Crystal	System	Method	Remark	Result
α-aluminum(III) oxide	H interstitial paired with Hf replacing Al, charge -1, C1 but nearly C3 symmetry, atom: the defect's H, with 1 Al, 1 Hf and 2 O as neighbours	r2SCAN	-	single-atom spring constant k_max along the stiffest direction with all other atoms clamped 20.5 eV/Å²; intermediate principal value of the onsite force-constant tensor Φ_ii (all other atoms clamped) 5.10 eV/Å²; smallest eigenvalue of the on-site force-constant matrix with all other atoms held fixed 4.90 eV/Å²; harmonic zero-point energy difference (H minus D) 84 meV
porous organosilicate glass (SiCOH) with two methyl groups to three Si (modelled as Si27C18O45H54)	one HCl molecule, at one cell's lowest site, centred 3.08 Å from the nearest atom of the undisturbed glass, closest contact H to O 1.89 Å, at rest	r2SCAN+rVV10	the glass is a bond-switching model	largest harmonic wavenumber of the guest species with the host immobilized 2640 cm-1; 2nd highest harmonic frequency of the guest (host atoms fixed) 510 cm-1; ω_harm of the guest (3rd highest mode, fixed host) 410 cm-1; 4th highest guest harmonic frequency in the frozen-host approximation 90 cm-1; 5th highest guest harmonic frequency in the frozen-host approximation 50 cm-1; 6th highest guest harmonic frequency in the frozen-host approximation 20 cm-1
bare Ru(0001) surface	bis(ethylbenzene)molybdenum adsorbed, 1.01 nm² surface unit cell, gas-phase pressure of 10 Pa	transition-state theory on rev-vdW-DF2//r2SCAN+rVV10	this method missed its lab check on desorption; a structure isn't fully relaxed; crowded by its periodic images; the adsorbed molecule has a nearly broken bond	log10 of the equilibrium site occupancy (fraction of sites) by the intact molecule at 250 °C, neglecting reactions 0.0
single F atom adsorbed on free-standing puckered GeS monolayer	-	r2SCAN+rVV10	one charge is never the lowest in HSE06 (negative U); such values missed their lab check	transition level ε(0/+1) measured from the VBM 0.91 eV; transition level ε(0/+1) measured down from the CBM 1.07 eV; position of the +1/0 defect transition level relative to E_vac -4.42 eV; transition level ε(-1/0) measured from the VBM 0.70 eV; transition level ε(-1/0) measured down from the CBM 1.28 eV; position of the 0/-1 defect transition level relative to E_vac -4.63 eV